First-principles data

* bcc Mo Σ3 (112)[1-10] symmetric tilt grain boundary containing Y solute, solute coverage of one atom per 0.73 nm²: DFT (PBEsol) (remark: only its sign in r2SCAN was checked against measurements) Rice-Wang change in the work of separation per solute atom (negative if embrittling) (solute at its most stable site on either fracture surface) -2.76 eV